Computed values

Within r2SCAN meta-GGA, a free-standing 0.61 nm diameter [111] nanowire of TaC (space group Fm-3m) (20 atoms per repeat, as Ta10C10) (remark: this method missed its lab check on elements' work functions; magnetic here, unlike the bulk, perhaps spuriously) is found to have a work function of 3.70 eV. SiCl$_{3}$I adsorbed on the Co/Si-terminated CoSi$_{2}$(110) surface was studied in RPBE//rev-vdW-DF2 (remark: the same calculation in rev-vdW-DF2 missed its lab check), where its adsorption energy (negative if bound) equals 0.14 eV and its formation energy (against HCl(g), SiH4(g), HI(g) and H2(g)) equals -2.47 eV. Within r2SCAN meta-GGA, an ordered alloy formed by replacing 1 out of every 16 Ge atoms with Zn in Ge (space group Fd-3m) (charge-neutral Ge$_{15}$Zn cell with F-43m symmetry, under [111] uniaxial tensile stress, remaining stresses zero) (remark: not checked against measurements; earlier instabilities weren't tested) is found to have an ideal tensile strength (first peak of the true stress) of 14.0 GPa, an engineering tensile strain at the peak stress of 20 % and a change in the ideal tensile strength from the pure host's of -4.0 %. a near-interface H_i at the GaN(0001)/pseudomorphic Al$_{0.5}$Ga$_{0.5}$N interface (6.3 Å into the Al0.5Ga0.5N from interface 1, the Ga face, (0001), of GaN against Al0.5Ga0.5N, bonded to 1 Ga + 1 N at charge +1, bonded to 2 Al + 1 Ga at charge -1, Fermi level at the VBM of GaN, against H2 molecules) was studied in HSE06 hybrid DFT (remark: one site in one model; its depth differs with its charge; not checked against measurements), where its formation energy (charge -1) equals 4.89 eV. free-standing α-Al$_{2}$O$_{3}$ in the corundum structure (R-3c, (11-20) slab, thickness = 6 cation layers) (planes indexed in a 4.8 Å × 4.8 Å × 13.0 Å cell, 3 O → 2 N exchanges at a coverage of 1 per 36 Å² cell on each face) was studied in r2SCAN+rVV10 (remark: not checked against measurements; the k-mesh can miss a band edge), where its electron affinity (from the bulk band edge, mean of both faces) equals 0.45 eV. The etch reaction ZrF4(s) + 4 CH3COOH(g) → Zr(CH3COO)4(g) + 4 HF(g) of ZrF$_{4}$ in its bulk form (space group C2/c) was studied in HSE06-D3(BJ)//r2SCAN+rVV10 (remark: only r2SCAN+rVV10 has a lab check's verdict), where its overall reaction energy per atom removed equals 2.79 eV. Within HSE06 hybrid DFT, a germanium monovacancy near the interface of SiO$_{2}$ with the (001) face of germanium (Δz = 4.9 Å into Ge from interface 1, site with coordination 4 (all Ge)) (remark: one site in one model; not converged with the cell's size; this method missed its lab check) is found to have a vertical level above valence band of Ge (charge -1 to -2) of 0.51 eV, a relaxation energy after the vertical transition (charge -1 to -2) of 0.23 eV, a vertical level above valence band of Ge (charge -2 to -1) of 0.12 eV, a relaxation energy after the vertical transition (charge -2 to -1) of 0.16 eV and a mass-weighted displacement ΔQ between the charge states (-1/-2) of 5.6 amu^½ Å. the substitutionally Si-doped Σ5 (310)[001] symmetric tilt GB in fcc Cu (one Si atom per 0.20 nm² of GB area, tension normal to the GB at 0 K, lateral lattice parameters fixed, 40-site bicrystal, minimum width 3.6 Å, GB spacing 12 Å) was studied in DFT (PBEsol) (remark: not checked against measurements; usually a few % past an instability), where its ideal tensile strength (the highest normal stress) equals 18.4 GPa.